With LDA, we obtain for ScInSi2O7 in C2 a hole effective mass m$_h$* harmonically averaged over directions of 2.381 m_e.
Calculations on tetragonal LaBi$_2$O$_4$Cl in P4/mmm (sheared by +1.5% between the [110] and [001] axes) with r2SCAN yield a hole effective mass m$_h$* harmonically averaged over directions of 1.045 m_e, a total energy per atom referenced to zero strain of 0.162 meV/atom and a shear stress of 0.198 GPa.
Calculations on tetragonal Na$_2$Li$_3$F$_5$ (sodium lithium fluoride) in I4/mmm (ε$_{biax}$ = +3% in the (001) plane) with PW91 (remark: doubtful) yield a hole effective mass m$_h$* harmonically averaged over directions of 3.528 m_e.
With PBEsol, we obtain for orthorhombic barium titanate in C222$_1$ a hole effective mass m$_h$* harmonically averaged over directions of 2.094 m_e.
With PBEsol, we obtain for monoclinic In$_7$AlP$_7$As in Pm (+1.5% biaxial strain in (001), no Poisson relaxation) a hole effective mass m$_h$* harmonically averaged over directions of 0.122 m_e, a total energy per atom referenced to zero strain of 5.475 meV/atom and an average in-plane normal stress (+ tensile, − compressive) of 2.290 GPa.
Calculations on tetragonal K$_2$PbCdCl$_6$ (potassium lead cadmium chloride) in P4/mmm with PBEsol yield a hole effective mass m$_h$* harmonically averaged over directions of 0.230 m_e.
With GLLB-SC, we obtain for monoclinic Cd$_3$Zn$_3$STe$_5$ in Cm (ε$_{biax}$ = -1.5% in the (001) plane) a hole effective mass m$_h$* harmonically averaged over directions of 0.258 m_e.
Calculations on rhombohedral W$_3$MoO$_{12}$ (tungsten molybdenum oxide) in R-3 (+2% biaxial strain in (11-20), no Poisson relaxation) with PBE (remark: doubtful) yield a hole effective mass m$_h$* harmonically averaged over directions of 1.882 m_e and a total energy per atom referenced to zero strain of 16.66 meV/atom.
With PBEsol, we obtain for monoclinic SiWO$_5$ in Pm (remark: doubtful) a hole effective mass m$_h$* harmonically averaged over directions of 3.575 m_e.
Calculations on Hf3TiS8 in P2/m with LDA+U yield a hole effective mass m$_h$* harmonically averaged over directions of 0.567 m_e.
Calculations on orthorhombic AgCdVO$_4$ (silver cadmium vanadium oxide) in Pnma (-3.6% [001] uniaxial strain) with LAK yield a hole effective mass m$_h$* harmonically averaged over directions of 1.881 m_e.
Calculations on monoclinic TaVMoO$_8$ (tantalum vanadium molybdenum oxide) in Cm with PBEsol yield a hole effective mass m$_h$* harmonically averaged over directions of 2.315 m_e.